Calculated properties

gaseous SnCl4(SMe2) (name: tetrachloro(dimethyl sulfide)tin) was studied in G0W0@ωB97X-D3(BJ)//ωB97X-D3(BJ) (remark: not checked against measurements), where its ionisation energy of occupied level 8, counted from the highest, degenerate levels grouped equals 13.9 eV, its ionisation energy of occupied level 9, counted from the highest, degenerate levels grouped equals 14.1 eV, its ionisation energy of occupied level 10, counted from the highest, degenerate levels grouped equals 15.5 eV, its ionisation energy of occupied level 11, counted from the highest, degenerate levels grouped equals 15.9 eV, its ionisation energy of occupied level 12, counted from the highest, degenerate levels grouped equals 16.4 eV and its ionisation energy of occupied level 13, counted from the highest, degenerate levels grouped equals 17.1 eV.

gaseous InCl(NH2)2 (name: diamidochloroindium) was studied in G0W0@ωB97X-D3(BJ)//ωB97X-D3(BJ) (remark: not checked against measurements), where its ionisation energy of occupied level 8, counted from the highest, degenerate levels grouped equals 16.4 eV, its ionisation energy of occupied level 9, counted from the highest, degenerate levels grouped equals 23.7 eV, its ionisation energy of occupied level 10, counted from the highest, degenerate levels grouped equals 24.5 eV, its ionisation energy of occupied level 11, counted from the highest, degenerate levels grouped equals 25.1 eV, its ionisation energy of occupied level 12, counted from the highest, degenerate levels grouped equals 25.3 eV and its ionisation energy of occupied level 13, counted from the highest, degenerate levels grouped equals 26.7 eV.